Within DFT (LDA), Mn$_{4}$Pd$_{5}$Ag (space group P4/mmm) (remark: not the ground state; doubtful: it includes the strain energy of another functional's geometry) is found to have a formation energy of 0.08 eV/atom.
Within SG4, a (110)-oriented WMo$_{9}$ surface (space group P4/mmm) (8.9 Å film) (remark: doubtful: it includes the strain energy of another functional's geometry) is found to have a surface energy of 3.28 J/m2.
a (001)-oriented Au$_{6}$CuIn$_{2}$ surface (space group P4$_{2}$/mnm) (6.0 Å film) was studied in optB88-vdW (remark: doubtful), where its density of states within about 0.2 eV of the Fermi level equals 0.365 states/eV per atom.
The point defect Rh$_{Cu}$ in L12 AuCu$_{3}$ (8.33% Rh) was studied in DFT-HSE06, where its density of states within about 0.4 eV of the Fermi level equals 0.240 states/eV per atom.
A neutral Br-on-Cl antisite in a sheet of Bi2O2ClBr (under -2% of biaxial strain in its plane, 24-atom cell, from the pure elements) was studied in DFT-PBEsol, where its formation energy equals 0.24 eV.
Within DFT-PBEsol, RbCdInCl$_{6}$ (space group P312) (remark: doubtful) is found to have a hole mass (harmonic mean over directions) of 5.948 m_e.
a (110)-oriented Pt$_{8}$Pd surface (space group I4/mmm) (11.7 Å film) was studied in DFT-HSE06, where its work function equals 5.81 eV.
TaMo$_{2}$ (space group I4/mmm) was studied in TASK, where its density of states within about 0.4 eV of the Fermi level equals 0.418 states/eV per atom.
Within DFT-HSE06, a neutral K-on-Rb antisite defect (next to 4 Bi, 3 Na and 4 Rb) in ordered Rb1.5K0.5NaBi (space group P3m1) (32-atom supercell, referenced to the pure elements) (remark: doubtful: it includes the strain energy of another functional's geometry) is found to have a formation energy of -0.05 eV.
Within r2SCAN+D3(BJ), Cl substituting for Se (site 2 of 2) in SeS (space group P212121) (1 in 16) is found to have a lattice constant a of 6.849 Å, a lattice constant b of 7.358 Å, a lattice constant c of 8.475 Å, a mean distance from the doped site to its 2 nearest neighbours of 2.621 Å and a change in volume per atom of 0.945 %.
a (0001)-oriented CuZnAs surface (space group P$\bar{3}$m1) (7.2 Å film) was studied in DFT-r2SCAN, where its surface energy equals 0.44 J/m2.
Within DFT-HSE06, the point defect Sr$_{Ba}$ in Ba$_{2}$Au$_{4}$AlGe$_{3}$ (space group P$\bar{4}$m2) (12.5% Sr) is found to have a density of states within about 0.4 eV of the Fermi level of 0.367 states/eV per atom.
Within DFT-PBEsol, a (10$\bar{1}$0) surface slab of Ti$_{4}$Nb$_{3}$Pt$_{2}$ (about 8 Å thick (on the ordered crystal's own axes), with Pd for the outermost Pt) is found to have a mean distance to the nearest neighbour of 2.610 Å, a height between the outermost atoms of 6.154 Å and a distance from a replaced site to the nearest atom of the rest of the film of 2.562 Å.
The (0001) surface of IrRh3Cu3 (space group P63/m) (10.8 Å film) was studied in r2SCAN+SOC, where its density of states within about 0.2 eV of the Fermi level equals 1.047 states/eV per atom.
Sc$_{4}$IrCoNi$_{2}$ (space group R$\bar{3}$m) was studied in MACE-MPA-0 (machine-learned potential), where its volume equals 16.0 Å³/atom.
Within rVV10, C substituting for N (site 2 of 4) in Ga5Al3N4P4 (space group R3m) (1 in 12) is found to have a theoretical gap between filled and empty levels of 0.000 eV.
Within PBEsol+SOC, a (100)-oriented Ir$_{2}$Co surface (space group C2/m) (4.7 Å film) (remark: doubtful: it includes the strain energy of another functional's geometry) is found to have a surface energy of 3.21 J/m2.
Within r2SCAN+SOC, a (100)-oriented TiPt$_{5}$ surface (space group Cmmm) (3.9 Å film) is found to have a surface energy of 2.26 J/m2.
Within DFT-r2SCAN, the (001) surface of Ti3Ni (space group Cmcm) (4.1 Å film) is found to have a work function of 3.89 eV.
a (001)-oriented ScPd$_{4}$Au$_{5}$ surface (space group P$\bar{1}$) (18.2 Å film) was studied in DFT-r2SCAN, where its surface energy equals 1.33 J/m2.
a (110)-oriented Fe$_{2}$CoPd$_{3}$ surface (space group P4/mmm) (7.5 Å film) was studied in v2-sregTM, where its density of states within about 0.2 eV of the Fermi level equals 0.888 states/eV per atom, its spin polarisation near the Fermi level equals -69.70 % and its largest spin moment on one atom equals 3.191 μB.
Within PET-OMat-S (machine-learned potential), CsSnSb (space group P63mc) is found to have a volume of 43.0 Å³/atom.
Within DFT (LDA), TiCuAl$_{5}$ (space group R3m) is found to have a density of states within about 0.4 eV of the Fermi level of 0.587 states/eV per atom.
Within DFT-r2SCAN, a (101)-oriented Nb$_{2}$Co$_{2}$In surface (space group P4/mbm) (4.2 Å film) is found to have a theoretical band gap of 0.00 eV.
L12 MnNi3 (space group Pm-3m) was studied in DFT-r2SCAN, where its elastic constant C44 equals 142.2 GPa, its largest spin moment on one atom equals 3.621 μB, its Poisson's ratio (Hill average) equals 0.280, its longitudinal speed of sound in a polycrystal equals 6.055 km/s, its transverse speed of sound in a polycrystal equals 3.346 km/s and its elastic Debye temperature equals 496.3 K. Measurements on it find an ordered moment of 3.18 μB (Cu3Au type, ordered, for Mn, 298 K, neutron diffraction).
MgZn$_{5}$S$_{2}$Se$_{4}$ (space group Cm) was studied in DFT (LDA), where its theoretical band gap equals 1.30 eV.
Sr$_{7}$Ca$_{3}$ (space group P$\bar{1}$) was studied in PET-MAD-S 1.6 (machine-learned potential), where its bulk modulus equals 12 GPa.
TiNb$_{2}$Ni$_{3}$Cu$_{3}$Al$_{3}$ (space group Imm2) was studied in DFT-PBEsol, where its bulk modulus equals 178 GPa.
Within PBEsol0+SOC, RbTlIn$_{2}$Cl$_{4}$ (space group P2/m) is found to have a bulk modulus of 21 GPa.
Within PET-OMAD-S (machine-learned potential), HfZr3Pd4Ge4 (space group Cm) is found to have a volume of 17.2 Å³/atom.
Within DFT-PBEsol, a (110)-oriented SrCaSn surface (space group F$\bar{4}$3m) (8.2 Å film) is found to have a surface energy of 0.62 J/m2.
Within PET-OMat-S (machine-learned potential), Zr$_{6}$NbBi (space group Amm2) is found to have a volume of 22.6 Å³/atom.